{"formula": "Cu2O(100) (native Cu oxide model, 5.6 bridging OH/nm²) vs. a-SiO2 (4.1 OH/nm²)", "case": "initial uptake of HfCl4 after the inhibitor (dimethylamino)trimethylsilane (100 Pa; a full layer wherever it stays), precursor pressure of 10 Pa", "xc": "transition-state theory on r2SCAN+rVV10 (no better than guessing on published processes)", "remark": "this method missed its lab check on sticking probabilities; first steps on ideal surfaces, not a film's selectivity; one patch of a glass that a learned potential made; the limits are for a further step that takes 1 s or no time; the slab has a lower form; this approach missed its lab check on selectivity; uptake on SiO2 may be too high; uptake on oxidised Cu is rough", "lower limit of log10 of the uptake rate on oxidised Cu over that on SiO2 at 150 °C": -5.8, "lower limit of log10 of the uptake rate on oxidised Cu over that on SiO2 at 250 °C": -4.1, "upper bound of the log10 uptake-rate ratio of oxidised Cu to SiO2 at 150 °C": 0.8, "upper bound of the log10 uptake-rate ratio of oxidised Cu to SiO2 at 250 °C": 0.5}